Computed values

crystal	system	theory	remark	shortest B_ads–O_surf bond distance [Å]	largest B-Cl bond length change upon adsorption [Å]
BCl3 adsorbed on α-cristobalite SiO2(101) with 2.4 OSiMe3 and 2.4 OH per nm²	coverage 0.61 per nm², intact	r2SCAN+rVV10	distant slab atoms move, so it may depend on the cell's size; one of several forms of this termination; at best metastable, as a reacted form is lower in r2SCAN+rVV10	1.61	0.094